compound  space group  case  method  effective mass of electrons [m₀]
COS  R3m  -  HSE06+D3  1.47
zircon-type LuVO4  I41/amd  +1% uniaxial strain along [110], other dimensions held  r2SCAN  1.19